First-principles data

## strontium gold germanide Sr3Au2Ge2 (C2/m), (001) facet, 7.2-Å-thick slab
DFT (r2SCAN) results
WF: 2.9 eV

## intermetallic Pd3AgCu2 (P-3m1), (10-10) facet, 7.1-Å-thick slab
DFT (LDA) results
WF: 5.1 eV

## CuGeP2 (I-42d), (110) facet, 3.7-Å-thick slab
hybrid DFT (HSE06) results
WF: 5.5 eV

## layered perovskite Sr2RuO4 (I4/mmm), (100) surface, 3.8 Å film
hybrid DFT (HSE06) results
remark: doubtful
WF: 3.5 eV

## intermetallic MoPt5, slab model of the (010) surface, approx. thickness 12 Å, Ni instead of the outermost Pt
v2-sregTM results
WF: 4.7 eV

## intermetallic MoFeRhNi (I-4m2), (100) facet, 5.5-Å-thick slab
DFT (r2SCAN) results
WF: 4.6 eV

## CaPdBi (Pnma), (100) surface, 7.4 Å film
hybrid DFT (HSE06) results
WF: 4.0 eV

## zirconium cobalt germanide ZrCoGe (P4/nmm), (100) facet, 13.3-Å-thick slab
DFT (r2SCAN) results
WF: 3.8 eV

## manganese carbide Mn3C2 (R-3c), (0001) facet, 8.8-Å-thick slab
DFT (LDA) results
WF: 5.4 eV

## Hf5CN4 (C2/m), (110) facet, 9.1-Å-thick slab
DFT (LDA) results
WF: 3.3 eV

## Hf2Ti2C3N (R-3m), (11-20) facet, 6.3-Å-thick slab
DFT (PBEsol) results
WF: 3.4 eV

## yttrium platinum silicide Y2Pt6Si (C2/m), (001) facet, 11.7-Å-thick slab
hybrid DFT (HSE06) results
WF: 4.6 eV

## MoSi3C4 (Cm), (010) facet, 4.6-Å-thick slab
DFT (LDA) results
WF: 4.9 eV

## Ti5In2Bi (I4/mmm), (100) surface, 4.2 Å film
HISS results
WF: 4.2 eV

## intermetallic CaScTiPt2 (I-4m2), (100) facet, 8.7-Å-thick slab
DFT (r2SCAN) results
WF: 3.4 eV

## intermetallic Mn5Fe2 (C2/c), (001) facet, 9.4-Å-thick slab
DFT (PBEsol) results
remark: doubtful
WF: 4.2 eV

## Y4PdCu2Zn, (11-20) film, about 7 Å thick ({110} on the underlying cubic axes), with Ag for the outermost Cu
DFT (r2SCAN) results
WF: 3.4 eV

## YbCu2Si2, (100) film, about 8 Å thick, with Pt for the outermost Cu
hybrid DFT (HSE06) results
WF: 4.3 eV

## intermetallic TiTa2Ru4Al (P4/mmm), (110) facet, 4.4-Å-thick slab
r2SCAN+SOC results
WF: 4.6 eV

## intermetallic TiPdIn (P-62m), (10-10) facet, 11.0-Å-thick slab
hybrid DFT (HSE06) results
remark: doubtful
WF: 4.3 eV

## NbCo3 (R-3m), (0001) surface, 8.2 Å film
DFT (PBEsol) results
WF: 4.9 eV

## Co2AgAl4 (R3m), (11-20) surface, 7.0 Å film
WC results
WF: 4.0 eV

## Pd4Ag (Immm), (001) surface, 6.9 Å film
HISS results
WF: 5.2 eV

## intermetallic NiCu2Al2 (Cm), (010) facet, 3.5-Å-thick slab
DFT (r2SCAN) results
WF: 4.3 eV

## intermetallic NiCu2Al (R3m), (11-20) facet, 3.9-Å-thick slab
HISS results
WF: 4.4 eV

## Rb2TcCl2I4 (C2/m), (110) facet, 12.2-Å-thick slab
DFT (LDA) results
WF: 5.2 eV

## lanthanum aluminum antimonide La6AlSb2 (P-62m), (10-10) facet, 7.3-Å-thick slab
DFT (PBEsol) results
WF: 2.8 eV

## intermetallic Ca5Mg4Al (P4/mmm), (110) facet, 8.2-Å-thick slab
DFT (r2SCAN) results
WF: 3.2 eV

## intermetallic CaNi2In2 (I4/mmm), (100) facet, 8.6-Å-thick slab
HISS results
WF: 3.9 eV

## Ta3WMo2 (P4/mmm), (110) surface, 6.8 Å film
GAM results
WF: 4.6 eV

## AsP, Pb substituting for As in a sheet, 1 in 16
hybrid DFT (HSE06) results
remark: doubtful: a missing or small moment may come from starting with too little spin, or none
WF: 5.8 eV

## CaLa2Pt2PdSn3 (Amm2), (110) facet, 7.9-Å-thick slab
DFT (r2SCAN) results
WF: 3.0 eV